Simulation summary

formula & system & functional & remark & segregation energy at the most stable site, relative to the most stable site in bulk Al (negative = bound) [eV] \\
\hline
Mg at the Σ11 [1-10] symmetric tilt grain boundary with (113) boundary plane in fcc Al & 1.08 solute atoms/nm² & DFT-PBEsol & the same calculation in r2SCAN missed its lab check & -0.12 \\